First-principles data

* I⁻ + PI⁺ ion-pair channel of gas-phase PI₂ under electron impact: CCSD(T)//ωB97X-D3(BJ) (remark: not checked against measurements) 0 K thermochemical threshold energy 7.55 eV
* e + RuHF₃ → F + RuHF₂+ + 2e (dissociative ionization, gas phase): PBE0-D3(BJ)//ωB97X-D3(BJ) (remark: not checked against measurements; a ground state's spin is unsure) 0 K thermochemical threshold energy 13.57 eV
* the gas-phase dissociative ionization e⁻ + GaHCl2 → GaCl2 + H⁺ + 2 e⁻: r2SCAN-D4//ωB97X-D3(BJ) (remark: not checked against measurements) 0 K thermochemical threshold energy 16.77 eV
* gas-phase dissociative electron attachment e⁻ + MoCl5(NHtBu) → MoCl4(NHtBu)⁻ + Cl: r2SCAN-D4//ωB97X-D3(BJ) (remark: not checked against measurements; the neutral has a lower form) 0 K thermochemical threshold energy -1.85 eV
* Co⁺ formation with allyl radical loss by electron impact in the gas phase (e + Co(C3H5) → Co⁺ + C3H5 + 2e): CCSD(T)//ωB97X-D3(BJ) (remark: not checked against measurements) 0 K thermochemical threshold energy 9.56 eV
* gas-phase EI fragmentation pathway InCl₂(OSiH₃) + e⁻ → InCl(OSiH₃) + Cl⁺ + 2e⁻: r2SCAN-D4//ωB97X-D3(BJ) (remark: not checked against measurements) 0 K thermochemical threshold energy 16.63 eV
* the gas-phase dissociative ionization e⁻ + InCpCl2 → InCpCl + Cl⁺ + 2 e⁻: B2GP-PLYP-D3(BJ)//ωB97X-D3(BJ) (remark: not checked against measurements) 0 K thermochemical threshold energy 16.50 eV
* e + ZrF₃Cl → Cl + ZrF₃+ + 2e (dissociative ionization, gas phase): r2SCAN-D4//ωB97X-D3(BJ) (remark: not checked against measurements) 0 K thermochemical threshold energy 12.97 eV
* the gas-phase dissociative electron attachment e⁻ + FeCp(SiH3)(CO)2 → FeCp(SiH3)(CO)⁻ + CO: r2SCAN-D4//ωB97X-D3(BJ) (remark: not checked against measurements; the double hybrid and the other functionals disagree) 0 K thermochemical threshold energy 0.55 eV
* Cl-loss channel forming ReOCl⁻ in DEA to gaseous ReOCl₂: r2SCAN-D4//ωB97X-D3(BJ) (remark: not checked against measurements) 0 K thermochemical threshold energy 2.49 eV
* Mg(NH₂)⁺ + NH₂ + 2e⁻ channel in electron ionization of gas-phase Mg(NH₂)₂: CCSD(T)//ωB97X-D3(BJ) (remark: not checked against measurements) 0 K thermochemical threshold energy 10.71 eV
* gas-phase EI fragmentation pathway CH₂SH + e⁻ → H₂CS + H⁺ + 2e⁻, parent molecule: sulfanylmethyl radical: ωB97M-V//ωB97X-D3(BJ) (remark: not checked against measurements) 0 K thermochemical threshold energy 15.33 eV
* gas-phase dissociative ionization e⁻ + MoO2Cl(OtBu) → MoO2Cl + OtBu⁺ (rearranged) + 2 e⁻: ωB97M-V//ωB97X-D3(BJ) (remark: not checked against measurements) 0 K thermochemical threshold energy 10.09 eV
* gas-phase dissociative ionization e⁻ + tBuCHO → CH3C(CH2)(CH3)CHO + H⁺ + 2 e⁻, parent molecule: 2,2-dimethylpropanal: B2GP-PLYP-D3(BJ)//ωB97X-D3(BJ) (remark: this method's mean absolute error is over its lab check's limit) 0 K thermochemical threshold energy 17.80 eV
* e + SiHFBr → H + SiFBr+ + 2e (dissociative ionization, gas phase): B2GP-PLYP-D3(BJ)//ωB97X-D3(BJ) (remark: not checked against measurements) 0 K thermochemical threshold energy 11.64 eV
* gas-phase dissociative electron attachment e⁻ + GeCl3(NEt2) → GeCl3 + NEt2⁻: PBE0-D3(BJ)//ωB97X-D3(BJ) (remark: not checked against measurements) 0 K thermochemical threshold energy 2.30 eV